Calculated properties

formula & space group & system & method & remark & energy of substitution [eV] \\
\hline
Sn$_{2}$Ge$_{2}$Se$_{3}$Te & Pm, no. 6 & I incorporated on the Se sublattice (I$_\text{Se}$) (site 4 of 6), 1 out of 12 & DFT-HSE06 & doubtful: it includes the strain energy of another functional's geometry & 1.07 \\